First-principles data

compound  system  theory  remark  ΔBE (Hf 4f, same atom, with defect minus without) [eV]
amorphous SiO2 with a monoclinic HfO2(001) overlayer  Hf atom (bonded to 6 O at 2.04 to 2.31 Å; 2.0 Å from the defect's centre; 3.9 Å into the monoclinic HfO2 from the interface) at an O vacancy (charge -2; 2.5 Å into the monoclinic HfO2 from the interface) in a stack  HSE06 ΔSCF  atoms' shifts narrowly missed their lab check; one small model of the interface; the frozen core made Hf's shifts 21% too large in test molecules  -2.38